Computed values

- GaSb3O6 (space group #9): r²SCAN electronic permittivity by r2SCAN 4.21
- Ba4Sr2Lu3Bi3O18 (space group #8): r²SCAN electronic permittivity by r2SCAN 4.54
- Zn2SiTe4 (space group #82): r²SCAN electronic permittivity by r2SCAN 8.72
- PbZrO4 (space group #88): r²SCAN electronic permittivity by r2SCAN 6.01
- Cu2SO4 (dicopper sulfate) (space group #70): r²SCAN electronic permittivity by r2SCAN 3.76
- Sb2AsS2 (space group C2/m): r²SCAN electronic permittivity by r2SCAN 14.55
- KTa3O8 (space group P21/c): r²SCAN electronic permittivity by r2SCAN 4.45
- monoclinic scandium oxide fluoride: r²SCAN electronic permittivity by r2SCAN 3.51
- La3Ga5SiO14 (LGS) (space group #143): r²SCAN electronic permittivity by r2SCAN 3.71
- CuZn2GaTe4 (space group #121): r²SCAN electronic permittivity by r2SCAN 9.37
- Zn2BeO3 (space group #36): r²SCAN electronic permittivity by r2SCAN 3.71
- LaCuTe2 (space group #166): r²SCAN electronic permittivity by r2SCAN 5.89
- CuGa2AsTe2 (space group #119): r²SCAN electronic permittivity by r2SCAN 12.34
- SrTiO3 (space group Amm2): r²SCAN electronic permittivity by r2SCAN 5.50; vs experimental value: SrTiO3 (Pm-3m): electronic permittivity 6.1 (from refractive index squared)
- LaGeSbO6 (space group P312): r²SCAN electronic permittivity by r2SCAN 3.69
- beta-tricadmium tellurate: r²SCAN electronic permittivity by r2SCAN 4.12